First-principles data

mullite-type Bi$_2$Al$_4$O$_9$(100)/triclinic Nb$_2$Se$_9$(001) interface
functional: r2SCAN+rVV10 with HSE06 band edges
valence band discontinuity ΔE$_v$ (positive if higher in Bi$_2$Al$_4$O$_9$): -1.06 eV
conduction band discontinuity ΔE$_c$ (positive if higher in Bi$_2$Al$_4$O$_9$): 1.31 eV

Pnma CaTiO3(010) on Cmce Bi2TeO6(010)
functional: r2SCAN+rVV10 with HSE06 band edges
valence band discontinuity ΔE$_v$ (positive if higher in CaTiO$_3$): -0.0958 eV
conduction band discontinuity ΔE$_c$ (positive if higher in CaTiO$_3$): 0.865 eV

rhombohedral NaInSe$_2$(10$\bar{1}$4)/tetragonal AlGaAs$_2$(100) [zincblende (110)] interface, lattice match 4
functional: r2SCAN+rVV10 with HSE06 band edges
valence band discontinuity ΔE$_v$ (positive if higher in NaInSe$_2$): -1.65 eV
conduction band discontinuity ΔE$_c$ (positive if higher in NaInSe$_2$): -1.62 eV

cubic TiCoSb(110)/rhombohedral BaGeF$_6$(01$\bar{1}$2) interface
functional: r2SCAN+rVV10 with HSE06 band edges
valence band discontinuity ΔE$_v$ (positive if higher in TiCoSb): 6.42 eV
conduction band discontinuity ΔE$_c$ (positive if higher in TiCoSb): -0.736 eV

Pca21 Bi2MoO6(120) on C2/c Ta2O5(100)
functional: r2SCAN+rVV10 with HSE06 band edges
valence band discontinuity ΔE$_v$ (positive if higher in Bi$_2$MoO$_6$): 0.592 eV
conduction band discontinuity ΔE$_c$ (positive if higher in Bi$_2$MoO$_6$): -1.05 eV

cubic Xe(110)/orthorhombic SnS(100) interface
functional: r2SCAN+rVV10 with HSE06 band edges
valence band discontinuity ΔE$_v$ (positive if higher in Xe): -3.31 eV
conduction band discontinuity ΔE$_c$ (positive if higher in Xe): 2.43 eV

trigonal MgBe$_2$N$_2$(0001)/hexagonal ZnO(11$\bar{2}$0) interface
functional: r2SCAN+rVV10 with HSE06 band edges
valence band discontinuity ΔE$_v$ (positive if higher in MgBe$_2$N$_2$): 1.60 eV
conduction band discontinuity ΔE$_c$ (positive if higher in MgBe$_2$N$_2$): 4.51 eV

trigonal HfS$_2$(0001)/zinc-blende BeTe(110) interface
functional: r2SCAN+rVV10 with HSE06 band edges
valence band discontinuity ΔE$_v$ (positive if higher in HfS$_2$): -1.22 eV
conduction band discontinuity ΔE$_c$ (positive if higher in HfS$_2$): -1.76 eV